When thermal ALD of NiSi2 on Si-terminated NiSi2(111) from NiCp2, then SiH4, then H2 (doses: 10 Pa for 2 s then 100 Pa for 10 s then 100 Pa for 10 s, with 5 s purges) is calculated with a mean-field microkinetic model on RPBE//rev-vdW-DF2 (worse than guessing on published processes) (remark: this model missed its lab check; growth from the precursor alone may be false; the model has no sink for the precursor's carbon, so any that stays limits growth; no growth of NiSi2; that may be false, as this functional puts deposition too far uphill), the net Ni GPC at 100 °C is 0.00 atoms/nm², the net Si GPC at 100 °C is 0.00 atoms/nm², the net Ni GPC at 200 °C is 0.00 atoms/nm², the net Si GPC at 200 °C is 0.00 atoms/nm², the net Ni GPC at 300 °C is 0.00 atoms/nm² and the net Si GPC at 300 °C is 0.00 atoms/nm².

We ran a mean-field microkinetic model on optB88-vdW//rev-vdW-DF2 (worse than guessing on published processes) on NiSi thermal ALD (Ni(acac)2 → SiH2I2) on Ni/Si-terminated NiSi(111) (doses: 10 Pa for 2 s then 100 Pa for 10 s, with 5 s purges, acac: acetylacetonate) (remark: this model missed its lab check; growth from the precursor alone may be false; the model has no sink for the precursor's carbon, so any that stays limits growth; some by-products' volatility is assumed; saturation is unsure, as dense layers rebuild the surface; no growth of NiSi, with solid SiO2 favoured; that may be false, as this functional puts deposition too far uphill; not yet steady) and found that its net Ni GPC at 200 °C is 0.00 atoms/nm², its net Si GPC at 200 °C is 0.00 atoms/nm², its net Ni GPC at 300 °C is 0.00 atoms/nm² and its net Si GPC at 300 °C is 0.0077 atoms/nm².

When thermal ALD of Ni2Si on Ni-terminated δ-Ni2Si(100) (axes b < a < c) from Ni(EtCp)2, then Si2Cl6, then H2 (doses: 10 Pa for 2 s then 100 Pa for 10 s then 100 Pa for 10 s, with 5 s purges) is calculated with a mean-field microkinetic model on RPBE//rev-vdW-DF2 (worse than guessing on published processes) (remark: this model missed its lab check; growth from the precursor alone may be false; the model has no sink for the precursor's carbon, so any that stays limits growth; no growth of Ni2Si; that may be false, as this functional puts deposition too far uphill), the net Ni GPC at 100 °C is 0.00 atoms/nm², the net Si GPC at 100 °C is 0.00 atoms/nm², the net Ni GPC at 200 °C is 0.00 atoms/nm², the net Si GPC at 200 °C is 0.00 atoms/nm², the net Ni GPC at 300 °C is 0.00 atoms/nm² and the net Si GPC at 300 °C is 0.00 atoms/nm².